Compound & Symmetry & System & Theory & Mean atomic volume [A^3/atom] \\
\hline
PrOs4Si2 & Cmmm & - & r2SCAN & 16 \\
InZnCdOF5 & No. 33 & - & r²SCAN+rVV10 & 13 \\
layered TiLiO2 & - & - & r2SCAN & 9 \\
NbTa2YO6 & No. 63 & - & PBEsol & 13 \\
Ga5Cu3Y2 & No. 99 & - & PBEsol & 17 \\
LiMgCuGa & F-43m & - & r2SCAN & 15 \\
Ga2Si2O7 & No. 15 & - & HSE06 & 11 \\
LiScNiGa & F-43m & - & r2SCAN & 14 \\
Sc3AsSe2 & No. 166 & - & r2SCAN & 21 \\
Sn6Cu3Co5Sc6 & No. 156 & - & r2SCAN & 18 \\
Zr4B4BiS & P-6m2 & - & PBEsol & 14 \\
BiGe2O6 & No. 162 & NM calculation & r²SCAN+rVV10 & 11 \\
HgAu3 & No. 221 & - & r2SCAN & 18 \\
Ge4SiO4Te2S4 & No. 82 & - & r²SCANh & 28 \\
Nb9PS8 & P-6m2 & - & r2SCAN & 16 \\
AcCrO4 & P21/c & - & r²SCAN+U & 15 \\